Calculated properties

Compound	Space group	Theory	Elastic constant C11 [GPa]	Elastic constant C12 [GPa]	Elastic constant C13 [GPa]	Elastic constant C33 [GPa]	Elastic constant C44 [GPa]
Au-In-Bi compound Au3InBi	P3m1	PET-OMat-S (machine-learned potential)	73.61	73.42	50.09	68.00	6.02
Ni-Ag-In compound Ni8AgIn3	P-6m2	PET-OMat-S (machine-learned potential)	179.5	186.7	60.42	294.1	12.43